First-principles data

| compound | space group | system | functional | result |
|---|---|---|---|---|
| SrAgIn | Imm2, no. 44 | -0.75% equibiaxial strain in (001) | r2SCAN+rVV10 | density of states within about 0.2 eV of the Fermi level 0.528 states/eV per atom; energy relative to the unstrained cell 0.732 meV/atom; mean in-plane stress, positive in tension -0.544 GPa |
| PtCoO2 | R-3m | +4.5% shear strain between [1-100] and [11-20] | BEEF-vdW | density of states within about 0.2 eV of the Fermi level 0.224 states/eV per atom; mean Fermi velocity 4.770 10⁵ m/s; energy relative to the unstrained cell 5.902 meV/atom; shear stress 3.988 GPa |
| NbRu3 | I4/mmm | - | r2SCAN+SOC | density of states within about 0.2 eV of the Fermi level 1.002 states/eV per atom; mean Fermi velocity 4.802 10⁵ m/s; energy relative to the P63/mmc structure 51.30 meV/atom |
| TaRuAgCu | Pmmm, no. 47 | - | r²SCAN | density of states within about 0.2 eV of the Fermi level 0.712 states/eV per atom; mean Fermi velocity 3.414 10⁵ m/s; Drude plasma energy (mean over directions) 4.613 eV; resistivity times mean free path, ρλ (mean over directions) 10.50 10⁻¹⁶ Ω m² |